According to r²SCAN, BaUO2Br6 in P1 has a mean atomic volume of 34 Å^3/atom. At the r2SCAN+rVV10 level, rubidium lead trichloride (RbPbCl3) in R3c shows a mean atomic volume of 33 Å^3/atom. At the r²SCAN level, PbNbSe2 in P-6m2 shows a mean atomic volume of 25 Å^3/atom. According to r2SCAN+rVV10, CsAuO2 in Cmcm has a mean atomic volume of 24 Å^3/atom. According to r2SCAN+rVV10, sodium hexahydroxostannate(IV) (Na2Sn(OH)6) in R-3 has a mean atomic volume of 9 Å^3/atom. According to r2SCAN+rVV10, Au3InSb2 in Cmcm has a mean atomic volume of 23 Å^3/atom. According to r²SCAN, RbNb3Sn2Bi2 in R-3m has a mean atomic volume of 28 Å^3/atom. According to r²SCAN, CoNi2Be2Si2 in R-3m has a mean atomic volume of 10 Å^3/atom.